optB88-vdW//rev-vdW-DF2 run on the reaction CH3NH* → CH3N* + H* on Cu(111) (remark: not checked against measurements) finished: reaction energy for separately adsorbed reactants and products = 0.35 eV
RPBE//rev-vdW-DF2 run on reaction CH3* → CH2* + H* on Al-terminated θ-CuAl2(001) precovered with 4.1 CH3 per nm², A = 1.46 nm² (remark: not checked against measurements; the surface itself rearranges) finished: reaction energy for separately adsorbed reactants and products = -0.13 eV
rev-vdW-DF2 run on reaction MeCpH* → (MeCp)* + H* on Si-terminated PtSi(011) (axes b < a < c), MeCpH: 1-methylcyclopentadiene (remark: not checked against measurements) finished: reaction energy for separately adsorbed reactants and products = 0.16 eV
RPBE//rev-vdW-DF2 run on the reaction Co(cyclo[CCHCHCHCH])(CO)2* → Co(CO)2* + cyclo[CCHCHCHCH]* on Co(0001) (remark: this method puts whole depositions too far uphill) finished: reaction energy for separately adsorbed reactants and products = 0.43 eV
r2SCAN+rVV10//rev-vdW-DF2 run on decomposition step of surface-bound cyclic CH(CH2CH3)CH2CH2CH2CH2 to cyclic C(CH2CH3)CH2CH2CH2CH2 plus adsorbed H on Ru(10-11) (remark: not checked against measurements) finished: reaction energy for separately adsorbed reactants and products = -0.29 eV
r2SCAN+rVV10 run on bare Mo(110), reaction MoO2Cl2 → MoO2Cl* + Cl* at a full inhibitor layer of trichloro(propyl)silane (bound by Si(nPr)Cl3 → SiC3H7* + 3 Cl*; 2.0 per nm²), less one molecule per cell,, 1.54 nm² cell (remark: not checked against measurements; the inhibitors move aside, over an unknown barrier; the reference layer relaxed to a lower form) finished: energy change of reaction from isolated reactants to adsorbed products = -4.45 eV
r2SCAN+rVV10//rev-vdW-DF2 run on reaction Hdmap* → dmap* + H* on Ni-terminated δ-Ni2Si(100) (axes b < a < c), Hdmap: 1-dimethylamino-2-propanol, dmap: 1-dimethylamino-2-propoxide (remark: not checked against measurements) finished: reaction energy for separately adsorbed reactants and products = -0.42 eV
r2SCAN+rVV10 run on AlN (amorphous), reaction Al-N + HCl → Al-Cl + H-N of one molecule with one Al-N bond, reaction at one typical 1.89 Å bond, where the attacked Al has 4 N ligands and the departing N binds 4 Al at 100°, 121° and 122° to that bond (remark: this method missed its lab check on reaction energies; a learned potential made the glass; other bonds change too; the search is unsure in glasses with a metal; the molecule falls apart with no barrier; the attacked bond doesn't fully break) finished: net reaction energy E_rxn (reference: molecule in vacuum and empty glass matrix, negative values favorable) = 2.46 eV
rev-vdW-DF2 run on TiCl4 + AlI2 → AlClI2 + TiCl3 reaction with all species adsorbed on Al-terminated Al3Ti(110) (remark: this method puts whole depositions too far uphill) finished: reaction energy for separately adsorbed reactants and products = 0.29 eV
r2SCAN+rVV10//rev-vdW-DF2 run on the reaction CCCC* → 2 C2* on Ir(111) (remark: not checked against measurements) finished: reaction energy for separately adsorbed reactants and products = -0.11 eV
RPBE//r2SCAN+rVV10 run on clean tungsten (110) surface, reaction iPrOH → C3H7O* + H* (by C-H scission; iPrOH = isopropanol), supercell area of 1.13 nm² (remark: not checked against measurements) finished: energy change of reaction from isolated reactants to adsorbed products = -0.31 eV
rev-vdW-DF2 on r2SCAN+rVV10 geometries run on porous organosilicate glass (SiCOH) with two methyl groups to three Si (modelled as Si27C18O45H54), reaction Si-CH3 + HCl → Si-Cl + CH4 of one molecule with one Si-CH3 bond, at one 1.84 Å bond picked for a low product, with the attacked Si bonded to 3 O and 1 C, and the leaving C to 3 H and 1 Si at angles of 110°, 111° and 111° to the bond (remark: the same calculation in r2SCAN+rVV10 missed its lab check on reaction energies; the glass is a bond-switching model) finished: final-state energy relative to the free reactant molecule and pristine glass (by-product in the gas phase, negative if exoergic) = -1.00 eV
HSE06-D3(BJ)//r2SCAN+rVV10 run on unpassivated GaN(10-10) surface, etch step *NH2 + *NH → *N + NH3(g) (NH3 forming from NH2 and a neighbouring NH; once the site has reacted with 3 HCl), in-plane cell area of 0.99 nm² (remark: not checked against measurements; the initial surface may have a lower form) finished: rxn energy (to sep. products) = 4.23 eV, reaction energy (to the adsorbed products, before desorption) = 2.71 eV
rev-vdW-DF2//r2SCAN+rVV10 run on TiN (100), bare, reaction Ru(tmm)(CO)3 → Ru(tmm)(CO)2* + CO* (Ru(tmm)(CO)3 = tricarbonyl(trimethylenemethane)ruthenium) at a full inhibitor layer of pivalic acid (bound by tBuCOOH → C5H9O2* + ½ H2; 3.9 per nm²), less one molecule per cell,, supercell area of 1.78 nm² (remark: not checked against measurements) finished: energy change of reaction from isolated reactants to adsorbed products = 2.16 eV
optB88-vdW//rev-vdW-DF2 run on reaction SiIN(CH3)2* → N(CH3)2* + SiI* on Si/Ti-terminated C54-TiSi2(131) (axes a < b < c) (remark: not checked against measurements; a bond is so stretched that an adsorbate may be little more than its pieces; the surface itself rearranges) finished: reaction energy for separately adsorbed reactants and products = 0.80 eV
HSE06-D3(BJ)//r2SCAN+rVV10 run on H/GaN(0001), reaction H* + H* → H2(g) (recombinative desorption) at two neighbouring top atoms (B-H and Ga-H), H-covered to 0.75 monolayer, 1.05 nm² periodic surface cell (remark: not checked against measurements) finished: net reaction energy to the desorbed, separated products = 1.91 eV, pre-desorption reaction energy (to adsorbed products) = 1.77 eV, desorption energy E_des (gaseous product) = 0.14 eV
r2SCAN+rVV10 run on Cu2O(100) with 5.6 bridging OH per nm² (a model of copper's native oxide), reaction O-H* + MoCl5 → O-MoCl4* + HCl at a full inhibitor layer of butylphosphonic acid (bound by BuPO3H2 + OH* → PC4H10O3* + H2O; 5.6 per nm²), less one molecule per cell,, 1.43 nm² cell (remark: not checked against measurements; a surface atom is drawn up, over an unknown barrier; the reference layer relaxed to a lower form) finished: reaction energy to the fully separated products, referenced to the separated reactants = 0.99 eV
RPBE//rev-vdW-DF2 run on dissociation of adsorbed SiF2CH3 into adsorbed SiFCH3 and an adsorbed F atom on Si-terminated MnP-type RhSi(011) (axes b < a < c) (remark: not checked against measurements) finished: reaction energy for separately adsorbed reactants and products = -0.51 eV
r2SCAN+rVV10//rev-vdW-DF2 run on formation of cyclo[CH(Si)CHCHCHCH]* and Cl* from cyclo[CH(SiCl)CHCHCHCH]* on the CoSi2(110) facet with Co/Si termination (remark: not checked against measurements) finished: reaction energy for separately adsorbed reactants and products = 0.11 eV
HSE06-D3(BJ)//r2SCAN+rVV10 run on silanol-terminated SiO2(101) in the α-cristobalite structure, α_OH = 4.9 OH/nm² (single silanols only), reaction O-AlEt2* → O-Al(CH2CH2)* + C2H6 (hydrogen transfer between ligands; following O-H* + AlEt3 → O-AlEt2* + C2H6; the grafted Al is bonded to one O and one OH of the surface), surface supercell of 1.63 nm² (remark: not checked against measurements) finished: net reaction energy to the desorbed, separated products = 1.88 eV, pre-desorption reaction energy (to adsorbed products) = 1.58 eV, desorption energy E_des (gaseous product) = 0.30 eV
optB88-vdW//rev-vdW-DF2 run on reaction Al(acac)Cl* → AlCl* + acac* on Al-terminated RuAl(100), acac: acetylacetonate (remark: this method puts whole depositions too far uphill) finished: reaction energy for separately adsorbed reactants and products = 1.66 eV
rev-vdW-DF2 run on dissociation of adsorbed Mo(NH2)Cl3 into adsorbed Mo(NH2)Cl2 and Cl on Mo/N-terminated β-Mo2N(001) (remark: this method puts whole depositions too far uphill) finished: reaction energy for separately adsorbed reactants and products = 0.15 eV
RPBE//rev-vdW-DF2 run on conversion of NH3* + Br* to NH2* + HBr* on the N termination of ε-TaN(10-11) (remark: not checked against measurements) finished: reaction energy for separately adsorbed reactants and products = 1.61 eV
RPBE//rev-vdW-DF2 run on elementary step Al(N(CH3)2)(Cp)* → Al(Cp)* + N(CH3)2* on the Al/Ir termination of IrAl(110) (remark: this method puts whole depositions too far uphill) finished: reaction energy for separately adsorbed reactants and products = 0.14 eV
rev-vdW-DF2 run on the reaction HI* + O* → OH* + I* on Co/Si-terminated CoSi(100) (remark: not checked against measurements) finished: reaction energy for separately adsorbed reactants and products = -1.22 eV
rev-vdW-DF2 run on *CNH → *CN + *H on the Ni/Si-terminated NiSi(111) facet (remark: not checked against measurements) finished: reaction energy for separately adsorbed reactants and products = -0.06 eV
rev-vdW-DF2//r2SCAN+rVV10 run on OH-covered bixbyite Y2O3(111), bridging OH site density 3.1 per nm², reaction OH* + EtSH → SEt* + H2O (surface group's replacement), surface supercell of 1.94 nm² (remark: not checked against measurements; the product isn't quite the equation's) finished: reaction energy with both reactants and products at infinite separation = -0.18 eV, energy of the adsorbed products relative to the separated reactants, before desorption = -0.71 eV, desorption energy E_des (gaseous product) = 0.53 eV
rev-vdW-DF2//r2SCAN+rVV10 run on a-Si3N4 with an areal density of 4.3 per nm² for NH2 and 4.3 per nm² for NH, reaction N-H* + Ru(tmm)(CO)3 → N-Ru(CO)3(tmm·H)* (Ru(tmm)(CO)3 = tricarbonyl(trimethylenemethane)ruthenium) at a full inhibitor layer of butylamine (bound by BuNH2 → C4H11N*; 1.7 per nm²), supercell area of 1.16 nm² (remark: not checked against measurements; its edge-sharing tetrahedra may be unusually reactive; one patch of a glass that a learned potential made; other bonds change too; the slab has a lower form) finished: energy change of reaction from isolated reactants to adsorbed products = -0.67 eV
r2SCAN+rVV10//rev-vdW-DF2 run on dissociation of adsorbed SiClI3 into SiI3* and Cl* on Si-terminated Mo3Si(110) (remark: not checked against measurements) finished: reaction energy for separately adsorbed reactants and products = -0.20 eV
r2SCAN+rVV10//rev-vdW-DF2 run on *CH2CCHCCH2 → *CH2CCHCCH + *H on the Al/Ni-terminated NiAl(110) facet (remark: not checked against measurements) finished: reaction energy for separately adsorbed reactants and products = 0.14 eV
r2SCAN+rVV10//rev-vdW-DF2 run on the reaction SiICH3* → CH3* + SiI* on Si-terminated tetragonal WSi2(112) (remark: not checked against measurements) finished: reaction energy for separately adsorbed reactants and products = -0.22 eV
optB88-vdW//rev-vdW-DF2 run on reaction Mo(C6H6)2* → Mo(cyclo[CCHCHCHCHCH])(C6H6)* + H* on Si-terminated hexagonal MoSi2(10-11) (remark: this method puts whole depositions too far uphill) finished: reaction energy for separately adsorbed reactants and products = -1.55 eV